DFT results

With DFT (LDA), we obtain for Ni2Ag2Cu3Al3 [Cm, #8] a density of states within about 0.2 eV of the Fermi level of 0.387 states/eV per atom.

Calculations on BePbPSb [Cc, #9] (on the lattice of BeSnPSb) with DFT-PBEsol yield a density of states within about 0.2 eV of the Fermi level of 0.117 states/eV per atom, a shear modulus (Hill average) of 30.01 GPa, a Young's modulus (Hill average) of 78.43 GPa, a Poisson's ratio (Hill average) of 0.307, a longitudinal speed of sound in a polycrystal of 4.033 km/s and a transverse speed of sound in a polycrystal of 2.130 km/s.

With r2SCAN+SOC, we obtain for Y4AsP2Se [P2/m] a density of states within about 0.2 eV of the Fermi level of 0.208 states/eV per atom.

With v2-sregTM, we obtain for AsTe [Fm-3m, #225] (+3.6% shear strain between [001] and [110]) a density of states within about 0.2 eV of the Fermi level of 0.513 states/eV per atom and a mean Fermi velocity of 15.16 10⁵ m/s.

With DFT-PBEsol, we obtain for Sn3CGe2 [Imm2, #44] (at 6 GPa) a density of states within about 0.2 eV of the Fermi level of 0.087 states/eV per atom.

With DFT (r2SCAN), we obtain for Sr2Pt4Ga3Al [P-4m2] (+2% uniaxial strain along [001]) a density of states within about 0.2 eV of the Fermi level of 0.443 states/eV per atom, an energy relative to the unstrained cell of 1.313 meV/atom and a uniaxial stress, positive in tension of 1.402 GPa.

Calculations on RhGa2 [Fm-3m, #225] (on the lattice of RhSn2) with WC yield a density of states within about 0.2 eV of the Fermi level of 0.679 states/eV per atom and a mean Fermi velocity of 6.205 10⁵ m/s.

Calculations on HfIrSi [P-62m, #189] (on the lattice of TiIrSi) with MS2 yield a density of states within about 0.2 eV of the Fermi level of 0.434 states/eV per atom.

Calculations on ordered Al0.5Ga0.5Te [P4/nmm, #129] (-1% biaxial strain in the (001) plane) with rev-vdW-DF2 (remark: doubtful: the k-mesh, or the interpolation on it, may be too coarse) yield a density of states within about 0.2 eV of the Fermi level of 0.439 states/eV per atom.

With DFT-PBEsol, we obtain for Zr2IrNi3 [R-3m, #166] a density of states within about 0.2 eV of the Fermi level of 0.879 states/eV per atom.

With MS2, we obtain for BaAgIn6 [P4/mmm, #123] a density of states within about 0.2 eV of the Fermi level of 0.282 states/eV per atom.

With r2SCAN+rVV10, we obtain for Ni5GaSe2 [I4/mmm] (-2% biaxial strain in the (001) plane) a density of states within about 0.2 eV of the Fermi level of 0.464 states/eV per atom, an energy relative to the unstrained cell of 7.500 meV/atom and a mean in-plane stress, positive in tension of -4.423 GPa.

With hybrid DFT (HSE06), we obtain for MoSe2 (molybdenum diselenide) [C2/m, #12] (on the lattice of MoTe2) a density of states within about 0.2 eV of the Fermi level of 0.259 states/eV per atom.

Calculations on HfFeRhIn [F-43m] (on the lattice of HfFeRhAl) with DFT (r2SCAN) yield a density of states within about 0.2 eV of the Fermi level of 0.123 states/eV per atom, a shear modulus (Hill average) of 134.2 GPa, a Young's modulus (Hill average) of 347.9 GPa, an elastic constant C11 of 431.7 GPa, an elastic constant C12 of 209.8 GPa and an elastic constant C44 of 152.4 GPa.

With BEEF-vdW, we obtain for Fe3Co2 [P-3m1] (-4.5% biaxial strain in the (0001) plane, other dimensions held) a density of states within about 0.2 eV of the Fermi level of 0.667 states/eV per atom, a spin polarisation near the Fermi level of -48.13 % and a largest spin moment on one atom of 2.657 μB.

With DFT (r2SCAN), we obtain for W4Fe [I4/m] (on the lattice of Cr4Fe) a density of states within about 0.2 eV of the Fermi level of 0.589 states/eV per atom, a spin polarisation near the Fermi level of 16.50 % and a largest spin moment on one atom of 1.623 μB.

Calculations on Au2In2Sb [P3m1, #156] (at 3 GPa) with revTPSS yield a density of states within about 0.2 eV of the Fermi level of 0.390 states/eV per atom.

With MS2, we obtain for SnSb3 [R-3m, #166] a density of states within about 0.2 eV of the Fermi level of 0.373 states/eV per atom.

With optPBE-vdW, we obtain for RuCu3Al3 [R3m, #160] (+2% uniaxial strain along [11-20]) a density of states within about 0.2 eV of the Fermi level of 0.529 states/eV per atom.

Calculations on Nb3CrAl2B2 [P3m1, #156] (on the lattice of Nb3CrAl2C2) with MS0 yield a density of states within about 0.2 eV of the Fermi level of 0.448 states/eV per atom.

Calculations on Au2AsSe [R-3m, #166] (on the lattice of Au2SbSe) with HSE12s yield a density of states within about 0.2 eV of the Fermi level of 0.403 states/eV per atom and a mean Fermi velocity of 7.769 10⁵ m/s.

Calculations on MoRh [Cmmm, #65] (on the lattice of NbRh) with LAK yield a density of states within about 0.2 eV of the Fermi level of 0.863 states/eV per atom and a mean Fermi velocity of 3.658 10⁵ m/s.

With TM, we obtain for Ni3AgCuIn3 [Pmm2] a density of states within about 0.2 eV of the Fermi level of 0.566 states/eV per atom.

Calculations on ordered In0.8Ga0.2P [R-3m, #166] (on the lattice of In4GaAs5) with BLYP (remark: doubtful) yield a density of states within about 0.2 eV of the Fermi level of 0.592 states/eV per atom.